| crystal | space group | theory | V/N [Å³ per atom] |
|---|---|---|---|
| orthorhombic MgAuGa<sub>2</sub> | Cmcm | DFT-r2SCAN | 17.9 |
| rhombohedral NdBN<sub>2</sub> | R-3c | DFT-r2SCAN | 12.3 |
| TlInO3 | R-3 | DFT-r2SCAN | 13.6 |
| monoclinic Sr<sub>3</sub>OTe<sub>2</sub> | C2/c | r2SCAN+rVV10 | 31.5 |
| Na2MgCo3O8 | C2/m | r2SCAN+U | 11.0 |
| orthorhombic YCo<sub>4</sub>Ge | Cmmm | DFT-r2SCAN | 14.5 |
| orthorhombic La<sub>2</sub>Ru<sub>2</sub>Zn | Immm | DFT-r2SCAN | 21.4 |
| Co2NiAl9 | Immm | DFT-r2SCAN | 14.2 |